Calculated properties

[r2SCAN meta-GGA] tetragonal ScMo2O6 (scandium molybdenum oxide) (space group P42/mnm): density = 5.34 g/cm^3, ΔE vs. competing phases = 60 meV atom⁻¹, E_coh per atom = 6.14 eV atom⁻¹, total DOS at the Fermi energy = 0.16 per eV per atom
[r2SCAN meta-GGA] rhombohedral YTaC2 (yttrium tantalum carbide) (space group R-3m): density = 9.27 g/cm^3, ΔE vs. competing phases = -12 meV atom⁻¹, total DOS at the Fermi energy = 0.14 per eV per atom